First-principles data

formula; symmetry; system; functional; remark; result
Cr3Si-type Mo3Al; -; Sc-for-Al substitution, 1 in 8; mBEEF; -; density of states within about 0.4 eV of the Fermi level 0.445 states/eV per atom
BaSrPtZn (11-20); R3m; 6.7 Å film; r2SCAN+SOC; -; work function 2.69 eV
Hf4ZrC2N3 (110); C2/m; 9.1 Å film; HSE06; -; work function 3.86 eV
MnPt6Zn5 (010); Cmmm; 18.1 Å film; PBEsol; not the ground state; surface energy 1.86 J/m2